Calculated properties

Q: What does DFT-HSE06 give for wadsleyite (magnesium orthosilicate) (space group Imma)?
A: The calculated E_g (direct) is 6.64 eV.
Experimentally, Mg2SiO4 (forsterite, Pnma) has a band gap of 8.8 eV (298 K, approximate value).

Task: estimate the DFT-r2SCAN result for CuMg₂AlSe₄ (space group I-4).
Answer: D_calc 3.96 g/cm^3, energy above the lowest-energy combination of other phases 15 meV atom⁻¹ and cohesive energy E_c 3.73 eV per atom

Task: estimate the DFT-r2SCAN result for LuAl₇Ta₁₆O₄₈ (space group Fmmm).
Answer: calculated band gap 0.5 eV

Task: estimate the DFT-r2SCAN result for CuC4NH3I (space group P-1).
Answer: formation energy 0.0 eV per atom

Task: estimate the DFT-r2SCAN result for CaPd2Al3 (space group P6/mmm).
Answer: rigidity modulus 53 GPa and Young modulus 136 GPa

Task: estimate the r2SCAN+rVV10 result for ScAuAl (space group P-62c).
Answer: formation energy -0.8 eV per atom

Q: What does GW (G0W0 from r2SCAN) give for AgHg₂AlTe₄ (space group I-42m) (start: r²SCAN)?
A: The calculated band gap is 1.0 eV.

Q: What does the study of doping limits (r2SCAN, against HSE06's band edges) give for La₃SbN₂ (space group Pmmn)?
A: The n-type doping limit below the conduction band minimum is -1.366 eV and the p-type Fermi-level pinning energy above the valence-band maximum is -0.41 eV.

Q: What does rev-vdW-DF2 give for Lu₂Se₂S (space group Immm)?
A: The mean atomic volume is 26 Å^3/atom.

Q: What does r2SCAN+rVV10 give for the (30-31) face of Nd₃Dy (space group P6₃/mmc)?
A: The surface energy is 1.1 J/m^2.

Task: estimate the derived from HSE06+D3, and from the study of doping limits (r2SCAN, against HSE06's band edges) result for LiGe₂N₃ (space group Cmc2₁).
Answer: width of the Fermi-level window between the doping limits 2.56 eV

Task: estimate the a search for surface states (r2SCAN+rVV10) result for rock-salt barium polonide.
Answer: surface band gap (semilocal DFT) 1.70 eV

Task: estimate the r2SCAN+rVV10 result for Cs₃Tb₂Br₉ (space group R-3c).
Answer: formation energy of the most stable exchange antisite pair 1.74 eV

Task: estimate the r2SCAN+rVV10 result for the (001) face of Ba₆Hf₅S₁₆ (space group I4/mmm).
Answer: surface energy 0.5 J/m^2

Task: estimate the DFT-r2SCAN result for ordered Sr₁.₅Ca₁.₅Ru₂O₇ (space group P1).
Answer: D_calc 5.55 g/cm^3, energy above the lowest-energy combination of other phases 20 meV atom⁻¹, cohesive energy E_c 5.43 eV per atom and DOS at the Fermi level 0.19 per eV per atom

Q: What does DFT-r2SCAN give for the (131) face of VCr₂C₂ (space group Cmcm)?
A: The surface energy is 2.4 J/m^2.